crystal & space group & theory & net spin moment [Bohr magnetons per atom] \\
\hline
cubic Ba$_{3}$RbS$_{4}$ & Pm$\bar{3}$m, no. 221 & r²SCAN & 0.12 \\
orthorhombic ZrAs$_{2}$ (zirconium diarsenide) & Pnma, no. 62 & r²SCAN+rVV10 & 0.00 \\
monoclinic CuNaCO$_{3}$ & P2$_{1}$/m, no. 11 & r²SCAN+rVV10 & 0.00 \\
LaPt3Si & P4mm & r²SCAN & 0.00 \\
YAlBr6 & R3 & r²SCAN+rVV10 & 0.00 \\
trigonal Sb$_{2}$SiS$_{3}$F$_{4}$ & P31m, no. 157 & r²SCAN+rVV10 & 0.00 \\
YIrTe & F-43m & r²SCAN & 0.00 \\
tetragonal BeNH (beryllium imide) & P4/nmm, no. 129 & rev-vdW-DF2 & 0.00 \\